Simulation summary

Calculations on WZrTe4 (space group Pmn21) with PBE+D3(BJ) yield a ΔHf of -0.36 eV/atom.

Calculations on tetragonal YSc7In4N12 (space group #107) with r2SCAN yield a ΔHf of -1.37 eV/atom.